DFT results

[PBE] CsTlTe (space group Pnma, #62): ρ = 5.65 g cm⁻³, energy above the convex hull of competing phases = -49 meV atom⁻¹, cohesion energy = 2.43 eV/atom
[r2SCAN] RaLu2O4 (space group Cmcm, #63): ρ = 9.79 g cm⁻³, energy above the convex hull of competing phases = 87 meV atom⁻¹, cohesion energy = 6.51 eV/atom
[r²SCAN+U] layered LiVO2 (space group R-3m, #166): ρ = 4.17 g cm⁻³, energy above the convex hull of competing phases = -33 meV atom⁻¹; vs experiment: density = 4.4 g/cm³
[r²SCAN+U] Ba2LuUO6 (space group Fm-3m, #225): ρ = 7.98 g cm⁻³, energy above the convex hull of competing phases = 16 meV atom⁻¹
[r2SCAN] RbKAgMgF6 (space group P4mm, #99): ρ = 4.15 g cm⁻³, energy above the convex hull of competing phases = 38 meV atom⁻¹, cohesion energy = 3.93 eV/atom
[optB86b-vdW] SiNF (space group Pmn21): ρ = 2.92 g cm⁻³
[r²SCAN+U] O3-NaTiO2: ρ = 3.87 g cm⁻³, energy above the convex hull of competing phases = -24 meV atom⁻¹
[r2SCAN] TiPt2Zn (space group I4/mmm): ρ = 14.26 g cm⁻³, cohesion energy = 5.29 eV/atom, DOS at EF = 0.15 per eV per atom
[r²SCAN+U] olivine LiMnAsO4: ρ = 4.10 g cm⁻³, energy above the convex hull of competing phases = -5 meV atom⁻¹
[r2SCAN] Ca2MgWO6 (space group P21/c, #14): ρ = 5.52 g cm⁻³, energy above the convex hull of competing phases = -22 meV atom⁻¹, cohesion energy = 6.10 eV/atom
[r²SCAN+rVV10] Li2MgPd3In2 (space group Pm, #6): ρ = 7.48 g cm⁻³, energy above the convex hull of competing phases = 66 meV atom⁻¹, cohesion energy = 3.49 eV/atom, DOS at EF = 0.31 per eV per atom
[r²SCAN+rVV10] TiTaNb5Mo (space group R3m, #160): ρ = 9.44 g cm⁻³, cohesion energy = 6.68 eV/atom, DOS at EF = 0.94 per eV per atom